The reaction O-SiH2(NHtBu)* + NH3 → O-SiH(NH2)(NHtBu)* + H2 (co-reactant's ligand exchange; following O-H* + SiH2(NHtBu)2 → O-SiH2(NHtBu)* + tBuNH2; the grafted Si is bonded to one O of the surface) on α-cristobalite SiO2(101) with 4.9 single silanols per nm² (1.63 nm² cell) was studied in HSE06-D3(BJ)//r2SCAN+rVV10 with a ωB97M-V cluster correction (remark: not checked against measurements), where its energy of adsorption of the unreacted species (exothermic taken as negative) equals -0.69 eV and its final-state energy with the by-product desorbed, referenced to the isolated reactants equals -0.71 eV.